First-principles data

tetragonal hafnia / PBE0 / bandgap calculated with the PBE0 hybrid functional 7.12 eV; vs observed: HfO2 (phase not stated): band gap 5.8 eV (approximate value)